Calculated properties

We ran HSE06@PBE on Al6PSb3As2 (space group Pm) and found that its calculated band-gap energy is 1.27 eV.
We ran PBE on the (10-10) surface of hcp Al (space group P63/mmc) (7.4 Å film) (remark: doubtful) and found that its mean density of states in a window of roughly ±0.2 eV centred on E$_{F}$ is 0.433 states/eV per atom.